First-principles data

| formula | space group | case | theory | remark | result |
|---|---|---|---|---|---|
| m-hafnium(IV) oxide | - | F replacing O adjacent to Nb replacing Hf | r²SCAN | - | binding energy (F_O^• + Nb_Hf^• -> (F_O–Nb_Hf)^••, energy cost of separating the pair) -0.32 eV; binding energy (F_O^• + Nb_Hf^× -> (F_O–Nb_Hf)^•, energy cost of separating the pair) 0.02 eV; binding energy (F_O^• + Nb_Hf′ -> (F_O–Nb_Hf)^×, energy cost of separating the pair) 0.42 eV |
| beta-gallium sesquioxide | C2/m, no. 12 | Si replacing Ga adjacent to the O self-interstitial | PBE0 | - | binding energy (Si_Ga^• + O_i^× -> (Si_Ga–O_i)^•, energy cost of separating the pair) 0.18 eV; binding energy (Si_Ga^• + O_i′′ -> (Si_Ga–O_i)′, energy cost of separating the pair) 1.09 eV |
| wurtzite beryllium monoxide | P6_3mc, no. 186 | F replacing O adjacent to F replacing O | r²SCAN | - | binding energy (F_O^• + F_O^• -> (F_O–F_O)^••, energy cost of separating the pair) -0.73 eV; binding energy (F_O′ + F_O^• -> (F_O–F_O)^×, energy cost of separating the pair) 1.44 eV; binding energy (F_O′ + F_O′ -> (F_O–F_O)′′, energy cost of separating the pair) 0.64 eV |
| gallium mononitride | - | B replacing Ga adjacent to Li replacing Ga | HSE | - | binding energy (B_Ga^× + Li_Ga^× -> (B_Ga–Li_Ga)^×, energy cost of separating the pair) 0.53 eV; binding energy (B_Ga^× + Li_Ga′ -> (B_Ga–Li_Ga)′, energy cost of separating the pair) 0.41 eV; binding energy (B_Ga^× + Li_Ga′′ -> (B_Ga–Li_Ga)′′, energy cost of separating the pair) 0.19 eV |
| sapphire (aluminum(III) oxide) | - | Ge replacing Al adjacent to La replacing Al | HSE | - | binding energy (EF at the VBM, energy cost of separating the pair) -0.30 eV; binding energy (EF at midgap, energy cost of separating the pair) 0.32 eV; binding energy (neutral pair from neutral constituents, energy cost of separating the pair) 0.13 eV |
| ordered Hf0.5Zr0.5O2 | Pc, no. 7 | Al replacing Hf adjacent to an O vacancy defect, atomically ordered alloy | PBE0 | - | binding energy (Al_Hf^× + Vac_O^•• -> (Al_Hf–Vac_O)^••, energy cost of separating the pair) 0.73 eV; binding energy (Al_Hf′ + Vac_O^•• -> (Al_Hf–Vac_O)^•, energy cost of separating the pair) 1.24 eV; binding energy (Al_Hf′ + Vac_O^• -> (Al_Hf–Vac_O)^×, energy cost of separating the pair) 0.81 eV; binding energy (Al_Hf′ + Vac_O^× -> (Al_Hf–Vac_O)′, energy cost of separating the pair) 0.36 eV; binding energy (Al_Hf′ + Vac_O′′ -> (Al_Hf–Vac_O)′′′, energy cost of separating the pair) -0.25 eV |
| alpha-quartz silicon(IV) oxide | P3_221, no. 154 | Mg replacing Si adjacent to Zr replacing Si | HSE | Mg_Si–Zr_Si(0) has rearranged away from the named sites; the host may rearrange around Mg_Si–Zr_Si(0); the host may rearrange around Mg_Si(0) | binding energy (neutral pair from neutral constituents, energy cost of separating the pair) 2.06 eV |
| baddeleyite (zirconium(IV) oxide) | - | F replacing O adjacent to Ga replacing Zr | HSE | the host may rearrange around F_O–Ga_Zr(+2); the host may rearrange around Ga_Zr(+1) | binding energy (F_O^• + Ga_Zr^• -> (F_O–Ga_Zr)^••, energy cost of separating the pair) 0.05 eV |